PBE0-D3(BJ)/SMD//B3LYP-D4 gives the aqueous oxidation of the Si-Si bond of SiH-Si under the dimer of a nine-atom cage cut from Si(100) and capped with H (a cluster model of silicon) by peracetic acid (3 further explicit waters, etchant at 1 mol/L, one-step oxidation) (remark: this method missed its lab check) a Gibbs energy barrier at 25 °C (largest rise from the reactants or any minimum reached first) of 100.0 kJ/mol and a log10 of the Eyring rate per bond in s⁻¹ (25 °C, 1 mol/L of etchant) of -4.7. ωB97M-V/C-PCM//B3LYP-D4 gives the aqueous cleavage of the Si-O bond of Si(OH)F2-OSi(OH)3 (a cluster model of SiO2) by HF2⁻ (3 further explicit waters, etchant at 1 mol/L, an alternative to the lowest path found, associative path) (remark: this method missed its lab check) a Gibbs energy barrier at 25 °C (largest rise from the reactants or any minimum reached first) of 54.2 kJ/mol. r²SCAN-D4/SMD//B3LYP-D4 gives the aqueous cleavage of the Si-Si bond of Si(OH)3-SiH3 (a cluster model of silicon) by F⁻ (3 further explicit waters, etchant at 1 mol/L, associative path) (remark: this method missed its lab check) a Gibbs energy barrier at 25 °C (largest rise from the reactants or any minimum reached first) of 46.4 kJ/mol and a log10 of the Eyring rate per bond in s⁻¹ (25 °C, 1 mol/L of etchant) of 4.7. LC-ωPBE-D3(BJ)/SMD//B3LYP-D4 gives the aqueous cleavage of the Si-H bond of Si(OSiH3)3-H (a cluster model of silicon's native oxide) by NH2O⁻ (3 further explicit waters, etchant at 1 mol/L, an alternative to the lowest path found, associative path) (remark: this method missed its lab check) a Gibbs energy barrier at 25 °C (largest rise from the reactants or any minimum reached first) of 61.6 kJ/mol. PBE0-D3(BJ)/SMD//B3LYP-D4 predicts that the aqueous reaction SiF3-N(SiH3)2 + NH2O⁻ (Si–N scission, SiN_x cluster model) (3 extra explicit H2O, [etchant] = 1 M, associative pathway) (remark: this method missed its lab check; rough, as its top isn't a saddle; ωB97M-V's Si-N barriers are far below those from measured etch rates) has a Gibbs energy barrier at 25 °C (largest rise from the reactants or any minimum reached first) of 288.1 kJ/mol and a log10 of the Eyring rate per bond in s⁻¹ (25 °C, 1 mol/L of etchant) of -37.7. ωB97M-V/SMD//B3LYP-D4 gives the GeH(SiH3)2-SiH3 + H2O2 reaction in water (Ge–Si bond oxidation, cluster model of SiGe) (pathway other than the lowest located, oxidation via two or more elementary steps, 3 additional waters treated explicitly, 1 molar etchant) (remark: this method missed its lab check; ωB97M-V's barriers for Ge and SiGe are far above those from measured etch rates) a Gibbs energy barrier at 25 °C (largest rise from the reactants or any minimum reached first) of 134.2 kJ/mol. r²SCAN-D4/SMD//B3LYP-D4 gives the aqueous reaction of water with the GeTe model cluster GeH2(OH)-TeGeH3 that breaks the Ge–Te bond (pure water, 3 explicit water molecules added, direct reaction, no adduct formed) (remark: this method missed its lab check) a Gibbs energy barrier at 25 °C (largest rise from the reactants or any minimum reached first) of 55.9 kJ/mol and a log10 of the Eyring rate per bond in s⁻¹ (25 °C, in pure water) of 3.0. PBE0-D3(BJ)/SMD//B3LYP-D4 gives the aqueous Si(OSiH3)2(OH)-OSiH3 + NH3 reaction (Si–O cleavage, SiO2 cluster model) (plus 3 explicit H2O, etchant conc. 1 M, proceeding associatively on a path other than the lowest found) (remark: this method missed its lab check) a Gibbs energy barrier at 25 °C (largest rise from the reactants or any minimum reached first) of 118.3 kJ/mol.